DFT results

When SrCoIn2 in Cmcm is calculated with rev-vdW-DF2, the density of states within about 0.4 eV of the Fermi level is 0.938 states/eV per atom. We ran AM05 on Ti<sub>4</sub>FeZn in P4/mmm and found that its density of states within about 0.4 eV of the Fermi level is 0.840 states/eV per atom. When Mg3Pd3Zn2 in Immm is calculated with HSE06 hybrid DFT (remark: doubtful: it relaxed to a cell whose proportions differ from the given one's by over 8%), the density of states within about 0.4 eV of the Fermi level is 0.242 states/eV per atom. When HfW<sub>2</sub>C<sub>2</sub> in C2/m is calculated with HSE06 hybrid DFT, the density of states within about 0.4 eV of the Fermi level is 0.350 states/eV per atom. When PdMg in R-3m is calculated with r2SCAN meta-GGA, the density of states within about 0.4 eV of the Fermi level is 0.364 states/eV per atom. We ran r2SCAN meta-GGA on Mo<sub>10</sub>AlSn in C2/m and found that its density of states within about 0.4 eV of the Fermi level is 0.809 states/eV per atom, its highest zone-centre vibration of the computed cell is 329.4 cm⁻¹ and its energy of mixing from Mo5Al and Mo5Sn in the Cmmm structure is 3.548 meV/atom. We ran DFT-LDA on Ag<sub>3</sub>AsO<sub>4</sub> in P-43n and found that its density of states within about 0.4 eV of the Fermi level is 0.318 states/eV per atom. We ran DFT-LDA on Ag10InSn in C2/m and found that its density of states within about 0.4 eV of the Fermi level is 0.280 states/eV per atom. We ran BLYP on ZrTaV<sub>2</sub>Ge<sub>2</sub> in P4mm and found that its density of states within about 0.4 eV of the Fermi level is 0.502 states/eV per atom. We ran BEEF-vdW on TiTaSe in P4/nmm and found that its density of states within about 0.4 eV of the Fermi level is 0.634 states/eV per atom. We ran GGA-PBEsol on MnFeIn2 in P4/mmm and found that its density of states within about 0.4 eV of the Fermi level is 0.825 states/eV per atom, its spin polarisation near the Fermi level is -43.27 %, its highest zone-centre vibration of the computed cell is 246.8 cm⁻¹ and its largest spin moment on one atom is 3.216 μB. When La2Y2BiSb in Imma is calculated with GAM, the density of states within about 0.4 eV of the Fermi level is 1.579 states/eV per atom and the energy of mixing from LaYBi and LaYSb in the P4/nmm structure is 1.517 meV/atom. When ZrV2N3 in R32 is calculated with GGA-PBEsol, the density of states within about 0.4 eV of the Fermi level is 0.470 states/eV per atom, the shear modulus (Hill average) is 168.0 GPa, the Young's modulus (Hill average) is 426.2 GPa, the elastic constant C11 is 528.6 GPa, the elastic constant C12 is 199.2 GPa and the elastic constant C13 is 162.5 GPa. When Hf<sub>2</sub>SnBi<sub>3</sub> in P-4m2 is calculated with AM05, the density of states within about 0.4 eV of the Fermi level is 0.419 states/eV per atom. When Zr<sub>6</sub>C<sub>5</sub> in C2/m (on the lattice of Ti6C5) is calculated with rev-vdW-DF2, the density of states within about 0.4 eV of the Fermi level is 0.257 states/eV per atom. We ran LAK on GaFeN8 in P-1 and found that its density of states within about 0.4 eV of the Fermi level is 0.211 states/eV per atom. When TiRu in P4/mmm is calculated with PBEsol+SOC, the density of states within about 0.4 eV of the Fermi level is 0.295 states/eV per atom. We ran GGA-PBEsol on AgCuAl<sub>4</sub> in P4/mmm and found that its density of states within about 0.4 eV of the Fermi level is 0.277 states/eV per atom and its highest zone-centre vibration of the computed cell is 320.0 cm⁻¹. We ran DFT-LDA on Ge in Ia-3 and found that its density of states within about 0.4 eV of the Fermi level is 0.231 states/eV per atom and its highest zone-centre vibration of the computed cell is 257.6 cm⁻¹. We ran LDA (VWN) on TiCu<sub>2</sub> in P6/mmm and found that its density of states within about 0.4 eV of the Fermi level is 0.723 states/eV per atom. When Y<sub>5</sub>Si<sub>2</sub>O<sub>12</sub> in C2/m is calculated with optB88-vdW, the density of states within about 0.4 eV of the Fermi level is 0.533 states/eV per atom. When AuAl in P4/nmm is calculated with r2SCAN meta-GGA, the density of states within about 0.4 eV of the Fermi level is 0.263 states/eV per atom. When FePt<sub>4</sub>Ni<sub>4</sub> in I4/mmm is calculated with r2SCAN meta-GGA, the density of states within about 0.4 eV of the Fermi level is 0.702 states/eV per atom, the spin polarisation near the Fermi level is -50.52 %, the shear modulus (Hill average) is 102.2 GPa, the Young's modulus (Hill average) is 267.6 GPa, the elastic constant C11 is 388.5 GPa and the elastic constant C12 is 127.7 GPa. We ran HSE06 hybrid DFT on Y<sub>5</sub>Pb<sub>2</sub>O<sub>12</sub> in C2/m (on the lattice of Y5Ge2O12) and found that its density of states within about 0.4 eV of the Fermi level is 0.426 states/eV per atom. We ran rVV10 on Nb3MoS8 in R3m and found that its density of states within about 0.4 eV of the Fermi level is 0.670 states/eV per atom, its shear modulus (Hill average) is 28.70 GPa, its Young's modulus (Hill average) is 72.97 GPa, its elastic constant C11 is 178.6 GPa, its elastic constant C12 is 56.18 GPa and its elastic constant C13 is 12.88 GPa. When Pt2TeSSe2 in C2/m is calculated with r2SCAN meta-GGA, the density of states within about 0.4 eV of the Fermi level is 0.236 states/eV per atom. When CrPdFe<sub>2</sub>Ni<sub>2</sub> in Imm2 is calculated with HSEsol (remark: not the ground state), the density of states within about 0.4 eV of the Fermi level is 0.307 states/eV per atom, the spin polarisation near the Fermi level is -7.79 % and the largest spin moment on one atom is 3.700 μB. We ran DFT-LDA on Cr<sub>2</sub>Ir<sub>5</sub>Au in I4/mmm and found that its density of states within about 0.4 eV of the Fermi level is 1.037 states/eV per atom, its spin polarisation near the Fermi level is 42.82 % and its largest spin moment on one atom is 1.864 μB. We ran GGA-PBEsol on Y2Sc2As3S in Cmmm and found that its density of states within about 0.4 eV of the Fermi level is 0.261 states/eV per atom, its shear modulus (Hill average) is 59.13 GPa, its Young's modulus (Hill average) is 145.0 GPa, its highest zone-centre vibration of the computed cell is 312.9 cm⁻¹, its energy of mixing from Sc4As3S and Y4As3S in the Cmmm structure is 53.99 meV/atom and its Poisson's ratio (Hill average) is 0.226. When Pt<sub>3</sub>S<sub>2</sub>Se<sub>2</sub>Te<sub>2</sub> in Cm is calculated with GGA-PBEsol, the density of states within about 0.4 eV of the Fermi level is 0.320 states/eV per atom, the shear modulus (Hill average) is 37.19 GPa, the Young's modulus (Hill average) is 92.71 GPa, the Poisson's ratio (Hill average) is 0.246, the longitudinal speed of sound in a polycrystal is 3.405 km/s and the transverse speed of sound in a polycrystal is 1.976 km/s. We ran TASK on GeIn4STe6 in P-3m1 and found that its density of states within about 0.4 eV of the Fermi level is 0.151 states/eV per atom. When ZrSc7Bi4 in I-42m (on the lattice of ZrSc7Sb4) is calculated with SOGGA, the density of states within about 0.4 eV of the Fermi level is 0.843 states/eV per atom.